formula; space group; system; theory; remark; result
(101)-oriented α-cristobalite SiO₂ with 4.9 single surface silanol groups per square nanometer; -; "etch step (*O)SiCl3 + Cl2(g) → *OCl + SiCl4(g) (Cl2 breaking the last Si-O back bond; once the site has reacted with 2 HCl), lateral cell size: 1.63 nm²"; r²SCAN+rVV10; -; "highest occupied level of the slab relative to the vacuum level before reaction -8.18 eV; E_LUMO − E_vac of the slab before reaction -1.56 eV; highest occupied orbital energy ε_HOMO of the slab relative to E_vac (post-step, any volatile product removed) -7.70 eV; vacuum-aligned lowest unoccupied level of the product slab, free of gaseous products -3.62 eV"
GaAs; F-43m; ordered alloy with Al on 1 of 8 Ga sites, neutral Ga7AlAs8 cell of symmetry F-43m, in shear on (111) along [11-2], other stresses relaxed; r2SCAN; -; "d(Ga–As) of the most stretched bond at shear strain γ = 0% 2.457 angstrom; d(Ga–As) of the most stretched bond at shear strain γ = 1.4% 2.457 angstrom; d(Ga–As) of the most stretched bond at shear strain γ = 3.5% 2.459 angstrom; d(Ga–As) of the most stretched bond at shear strain γ = 7% 2.463 angstrom; d(Ga–As) of the most stretched bond at shear strain γ = 10.5% 2.468 angstrom; d(Ga–As) of the most stretched bond at shear strain γ = 14% 2.477 angstrom"
the aqueous oxidation of the Si-Si bond of SiF3-SiH3 (a cluster model of silicon) by ClO⁻; -; 3 further explicit waters, etchant at 1 mol/L, a second alternative to the lowest path found, multistep oxidation; DLPNO-CCSD(T)/CBS//B3LYP-D4 plus ωB97M-V/SMD solvation; "this method missed its lab check; rough, as a constrained structure stands in for a saddle; only the oxidant's O transfer was searched, and its Cl transfer may be much faster"; Gibbs energy of activation at 25 °C taken as the largest increase from the reactants or any preceding minimum 63.2 kJ mol⁻¹
aqueous cleavage of the Si-H bond of Si-H at a corner of a ten-atom cage cut from silicon and capped with H, as on a (111) face (a cluster model of silicon) by water (helped by NH3); -; 3 extra explicit H2O, [etchant] = 1 M, associative pathway; r²SCAN-D4/SMD//B3LYP-D4; this method missed its lab check; "ΔGRC relative to isolated reactants (T = 25 °C) 29.7 kJ mol⁻¹; relative Gibbs energy of TS1 (Si-O bond forming and H transfer, 25 °C, separated reactants taken as zero) 77.9 kJ mol⁻¹; Gibbs free energy of the first intermediate (adduct) relative to the separated reactants at 25 °C 65.7 kJ mol⁻¹; Gibbs free energy change ΔG on going from the separated reactants to the second TS (Si–H scission) at 25 °C 104.7 kJ mol⁻¹; second-intermediate free energy referenced to the free reactants (bond broken, entering group bonded to the centre, 25 °C) 80.7 kJ mol⁻¹; ΔG of the product complex vs. separated reactants (25 °C) -30.8 kJ mol⁻¹"
Ti-doped polar orthorhombic HfO₂ (Pca2₁) with Ti on 12.5% of cation sites; -; epitaxially strained to the (001) plane of the polar phase at -2% biaxial strain, in its own lowest-energy orientation, single Hf₂₈Ti₄O₆₄ SQS; r²SCAN+rVV10; not checked against measurements; "pseudocubic lattice parameter, shortest axis 4.878 angstrom; intermediate pseudocubic lattice constant 5.108 angstrom; longest edge of the pseudocubic cell 5.230 angstrom"
H in place of one N atom 2.4 Å below the N-terminated ε-TaN(10-11) surface; -; -; BEEF-vdW on rescaled rev-vdW-DF2 geometries; "the same calculation in rev-vdW-DF2 missed its lab check on pure metals; metastable, as the impurity lies lower away from the site"; "substitution energy (H taken from gaseous ½ H2, N returned to gaseous NH3 minus 3/2 H2) 2.37 eV; seg. energy (ref. like site at depth 4.8 Å, negative favors this site) -0.48 eV"
interstitial hydrogen close to the interface between pseudomorphic Al₀.₅Ga₀.₅N and GaN(0001); -; distance 6.3 Å into the Al₀.₅Ga₀.₅N from interface 1, Ga-face GaN(0001) against Al₀.₅Ga₀.₅N, bonding: 1 Ga + 1 N at q = +1, 1 Al + 2 Ga at q = -1; HSE06; "one site in one model; shallow levels aren't counted; its depth differs with its charge"; "stable defect charge at EF − EV = 0, with EV that of GaN 1 e; stable charge state at the CBM of GaN -1 e"
amorphous indium-gallium oxide (3:1 In:Ga); -; "O atom (bonded to 2 In and 2 Ga; 2.44 Å from the defect) at an O vacancy holding one H (charge +1; as H on metal; the missing O was bonded to 3 In and 1 Ga; nearest metals Ga at 2.0 Å, In at 2.1 Å, In at 2.2 Å, In at 2.4 Å and In at 3.6 Å)"; LAK on r²SCAN geometries; "such values missed their lab check; a learned potential made the glass; the sign means little, as η is near 1"; ¹⁷O quadrupole coupling constant (C_Q) 3.00 MHz
t-ZrO₂ (101) slab in vacuum (P42/nmc, 6 cation layers); -; indexed on a 3.6 × 3.6 × 5.2 Å cell, with 2 H2O taken up on each face, doped with 1 La for Zr and 1 interstitial H per 45 Å² cell, dopants in the second cation layer; PBEsol on r²SCAN+rVV10 geometries; not checked against measurements; E_sol (from H₂O and hexagonal La₂O₃, releasing m-ZrO₂) -0.522 eV per La
HfF₄(-111) surface; -; reaction Hf* + 4 F* + 3 HNMe2(g) → Hf vacancy + HfF(NMe2)3(g) + 3 HF(g) at a top Hf atom (originally bonded to 6 F), in-plane supercell area: 1.78 nm2; rev-vdW-DF2//r²SCAN+rVV10; r2SCAN+rVV10 missed its lab check on which materials etch; overall reaction energy per removed atom 5.65 eV
cubic niobium monocarbide; Fm-3m; under [100] uniaxial tensile stress; r2SCAN; -; min. phonon freq. (5% tensile strain, small-supercell q-points, excl. Γ acoustic modes, imaginary if < 0) 0.80 THz
non-crystalline InGaZnO₄ formed by cooling at 270 kelvin per picosecond; -; "Zn atom (bonded to 4 O; 3.86 Å from the defect) at an O vacancy holding one H (charge -1; as H on metal; the missing O was bonded to 1 In, 1 Ga and 2 Zn; nearest metals Ga at 1.7 Å, Zn at 1.9 Å, In at 2.1 Å, Zn at 2.2 Å and Zn at 3.4 Å)"; LAK on r²SCAN geometries; "such values missed their lab check; a learned potential made the glass; metals trap two of the electrons, and in HSE06 such forms are almost never as stable as charge +1"; ⁶⁷Zn NQCC (C_Q) 25.8 MHz